Computed values

r2SCAN meta-GGA gives YAl3O6 in R3, rhombohedral (+1.5% uniaxial strain along [0001]) an ε(0) of 13.
HSE06 hybrid DFT predicts that Mn2CoSn in F-43m, cubic has a DOS within ~0.2 eV of EF of 0.317 states/eV per atom.
GW (G₀W₀@r²SCAN) gives MoSTe in R3m, rhombohedral (+1% biaxial strain in the (0001) plane) a computed energy gap of 0.8 eV.
DFT (PBEsol) gives YPdAl2 in Cmcm, orthorhombic a Debye temperature ΘD from the average sound velocity of 381.9 K.